DFT results

compound	system	method	valence band maximum below the vacuum level [eV]
ordered InSe0.5S0.5	2D form	r²SCAN	5.83